Calculated properties

compound	system	method	remark	result
amorphous SiCN:H dielectric whose H atomic fraction is 39% (represented by Si<sub>36</sub>N<sub>22</sub>C<sub>28</sub>H<sub>54</sub>)	reaction Si-H + CH3OH → Si-OCH3 + H2 of one molecule with one Si-H bond, at one 1.49 Å bond picked for a low product, with the attacked Si bonded to 1 H, 1 N and 2 C, and the leaving H to 1 Si	r2SCAN on r2SCAN+rVV10 geometries	the same calculation in r2SCAN+rVV10 missed its lab check on reaction energies; the glass is a bond-switching model	ΔE<sub>rxn</sub> (vs. free molecule + empty glass, by-product removed to the gas phase, negative = favourable) -1.03 eV
AlB2-type ScB<sub>2</sub>	-	RPBE + Boltzmann transport with electron-phonon scattering	the same calculation in r2SCAN missed its lab check	a-axis phonon-limited resistivity at 295 K 8.12 micro-ohm cm; electron-phonon resistivity at 295 K along [001] 9.14 micro-ohm cm; phonon-limited electrical resistivity at 295 K from the direction-averaged conductivity 8.43 micro-ohm cm; electron mean free path λ at 295 K, from the ρλ product and the phonon-limited resistivity 12.1 nm
scission of CH<sub>2</sub>CHCCH* into CH<sub>2</sub>CHCC* and H* on the (011) face of PtSi terminated by Si (axes b < a < c)	-	r2SCAN+rVV10//rev-vdW-DF2	the same calculation in rev-vdW-DF2 missed its lab check	barrier height from the adsorbed reactant to the transition state 2.10 eV; apparent activation energy relative to the gas-phase reactant -1.22 eV
gas-phase reaction MoCpH(CO)3 → MoCp(CO)3 + H	-	CCSD(T)//PBE0-D3(BJ)	not checked against measurements	bond dissociation enthalpy at 298 K 286.8 kJ mol⁻¹
breaking of the Si-O bond in a cluster model of SiO<sub>2</sub>, SiF<sub>3</sub>-OSiH<sub>3</sub>, by HF with H<sub>3</sub>O⁺ participation in the aqueous phase	3 further explicit waters, etchant at 1 mol/L, its parts already together, associative path	ωB97M-V/C-PCM//B3LYP-D4	this method missed its lab check	Gibbs free energy of the reactant complex relative to the separated reactants at 25 °C 37.3 kJ mol⁻¹; ΔG<sub>TS1</sub> referenced to the separate reactants (Si–F bond making and H transfer, T = 25 °C) 52.2 kJ mol⁻¹; Gibbs free energy at 25 °C of adduct intermediate Int1 referenced to the infinitely separated reactants 43.7 kJ mol⁻¹; G<sub>rel</sub> of the 2nd TS (H transfer, 25 °C, reference: reactants at infinite separation) 54.1 kJ mol⁻¹; relative free energy at 25 °C of the adduct formed as the second intermediate, with the sum of the isolated reactants set to zero 40.2 kJ mol⁻¹; free energy at 25 °C of the third activated complex (cleavage of the Si-O bond) with the separated reactants taken as zero 49.6 kJ mol⁻¹
R3m-structured InGaZnO<sub>4</sub> with 7.7×10²⁰ Sn atoms per cubic centimeter in place of 6.25% of its In atoms	crystal with Ga and Zn in separate layers, periodic array of neutral dopants, at the undoped r2SCAN lattice, no spin-orbit coupling	r²SCAN	not checked against measurements	rigid-band Fermi level above the CBM of the pristine host at the same electron density 1.000 eV; density of states at E<sub>F</sub> with the host bands unperturbed and E<sub>F</sub> shifted to give the same electron concentration 1.5e+21 per eV per cm³
the gas-phase dissociative ionization e⁻ + InCl(PH3) → In(PH3) + Cl⁺ + 2 e⁻	-	ωB97M-V//ωB97X-D3(BJ)	not checked against measurements	thermochemical threshold at 0 K 17.53 eV
hydroxylated monoclinic ZrO2(-111), with 4.5 bridging OH per nm²	dicarbonyl(methylcyclopentadienyl)(nitrosyl)molybdenum adsorbed, 1.33 nm² cell	transition-state theory on ωB97M-V//r2SCAN+rVV10	not checked against measurements	Arrhenius parameter E<sub>a</sub> of molecular desorption at 250 °C 1.07 eV; lg(k<sub>des</sub>/s⁻¹), molecular desorption, T = 150 °C 6.2; lg(k<sub>des</sub>/s⁻¹), molecular desorption, T = 250 °C 8.6; lg(k<sub>des</sub>/s⁻¹), molecular desorption, T = 350 °C 10.3; lg(k<sub>des</sub>/s⁻¹), molecular desorption, T = 450 °C 11.4